Calculated properties

- TaFe2B4 (Immm): DFT-PBEsol density of states within about 0.2 eV of the Fermi level 0.577 states/eV per atom, spin polarisation near the Fermi level -56.44 %, largest spin moment on one atom 0.937 μB
- TaCo3Al2 (P4/mmm): DFT-r2SCAN density of states within about 0.2 eV of the Fermi level 0.438 states/eV per atom
- LiHfRhPb (F-43m): rVV10 bulk modulus 113 GPa
- Tl2AlF6 (C2/m): DFT-PBEsol elastic Debye temperature 203.3 K